Simulation summary

Task: estimate the GGA-PBE result for tantalum(V) oxide (Cm).
Answer: shortest Ta–X distance (X any atom) 1.870 angstrom

Q: What does GGA-PBE give for M-type lutetium orthotantalate (C2/c)?
A: The shortest Ta–X distance (X any atom) is 1.880 angstrom.